With PBEsol, we obtain for a single W adatom on Ru(0001) with Mn in a quarter of its top layer (remark: the added element's arrangement is assumed) a d(ad–Ru), shortest, most stable site of 2.33 Å, a Δz from the clean surface's topmost atom, at the most stable binding site of 1.68 Å, an atoms-in-molecules (AIM) charge at the lowest-energy site of 0.44 e and a magnitude of the adatom's Hirshfeld magnetic moment (spin only) at the lowest-energy site of 0.04 μ_B.